First-principles data

crystal; symmetry; functional; bulk modulus [GPa]
CaMnTi(PO4)3; Cc, no. 9; r²SCAN+U; 126
Ir4ZnAl3; Pmmm, no. 47; r2SCAN meta-GGA; 247
Nb6BiSb; Pm-3, no. 200; r2SCAN meta-GGA; 174
BaSrInNbO6; F-43m, no. 216; r2SCAN meta-GGA; 159
magnesium tetrachloroaluminate (MgAl2Cl8); C2/c, no. 15; r²SCAN+rVV10; 12
MgZn2-type ZrRe2; -; r2SCAN meta-GGA; 267
Mg4Sn3; Immm, no. 71; r2SCAN meta-GGA; 49
NiCu5Zn2; P4/mmm; r2SCAN meta-GGA; 157